DFT results

Crystal; Symmetry; Case; Theory; Remark; Largest on-site spin moment [Bohr magnetons]
InCo2FeN; P4/mmm; -; HSE03; -; 2.448
CaGe2O5; P-1; W_{Ge} (site 2 of 3), 1 in 12; r²SCAN; doubtful: two programs disagree under PBEsol; 0.997